Calculated properties

Q: What does LDA on r²SCAN+rVV10 geometries give for a free-standing (110) film of 6 cation layers cut from tetragonal (P42/nmc) ZrO2 (indexed on a 3.6 × 3.6 × 5.2 Å cell, with 1 × (3 O replaced by 2 N) on each face per 26 Å² cell) (remark: not checked against measurements; it may have no barrier to the lower form; only metastable)?
A: The absolute vacuum-level difference between the two surfaces is 0.01 eV.

Q: What does PBEsol on r²SCAN+rVV10 geometries give for a free-standing Hf0.5Zr0.5O2 slab (parent phase: monoclinic P21/c, orientation: (101), cation layers: 8) (Hf planes alternating with Zr planes, H2O coverage: 2 per 41 Å² cell on each face) (remark: not checked against measurements; sensitive to the arrangement of H)?
A: The absolute vacuum-level difference between the two surfaces is 0.01 eV.

Task: estimate the LDA on r²SCAN+rVV10 geometries result for a free-standing (110) film of 12 cation layers cut from anatase (I41/amd) TiO2 (with 3 H2O taken up on each face per 25 Å² cell) (remark: not checked against measurements; some molecules are loosely bound and turn easily; sensitive to the arrangement of H).
Answer: absolute vacuum-level difference between the two surfaces 0.06 eV